DFT results

crystal, space group, case, theory, remark, result
wurtzite GaN, P63mc, "B on Ga's site next to interstitial N, charge +2, Cs symmetry, local vibrational mode: the 3rd highest of 11", r2SCAN, -, "share of the mode's kinetic energy (on the defect's B) 0.31; share of the mode's kinetic energy (on an N 1.47 Å from the defect's B) 0.18; share of the mode's kinetic energy (on an N 1.46 Å from the defect's B) 0.16; share of the mode's kinetic energy (on the defect's N) 0.14; share of the mode's kinetic energy (on an N 1.40 Å from the defect's N, the higher in share of 2 such) 0.09; share of the mode's kinetic energy (on an N 1.40 Å from the defect's N, the lower in share of 2 such) 0.09"
indium(III) phosphide, -, "Be_In–P_In, charge +1, Cs symmetry, local vibrational mode: the 2nd highest of 14 found about its light atoms", r2SCAN, further local modes may be missing; the cell may be too small, "share of the mode's kinetic energy (on the defect's Be) 0.80; share of the mode's kinetic energy (on a P 2.22 Å from the defect's Be, the higher in share of 2 such) 0.06; share of the mode's kinetic energy (on a P 2.22 Å from the defect's Be, the lower in share of 2 such) 0.06; share of the mode's kinetic energy (on a P 2.29 Å from the defect's Be) 0.05; angle of the motion from a ⟨100⟩ direction (for the defect's Be) 18 degrees"
monoclinic zirconium oxide, P2_1/c, "Ge_Zr–Si_Zr, charge +1, C1 symmetry, local vibrational mode: the 3rd highest of 3", r2SCAN, may lie within the host's longitudinal optical band, "share of the mode's kinetic energy (on the defect's Si) 0.37; share of the mode's kinetic energy (on an O 1.68 Å from the defect's Si, the higher in share of 2 such) 0.25; share of the mode's kinetic energy (on an O 1.68 Å from the defect's Si, the lower in share of 2 such) 0.20; share of the mode's kinetic energy (on an O 1.64 Å from the defect's Si) 0.05"
cubic yttrium(III) oxide, -, "Hf_Y–Si_Y, charge -2, C1 symmetry, local vibrational mode: the only one found about its light atoms, mainly a stretch of O-Si", r2SCAN, -, share of the mode's kinetic energy (on an O 1.76 Å from the defect's Si) 0.58; share of the mode's kinetic energy (on the defect's Si) 0.18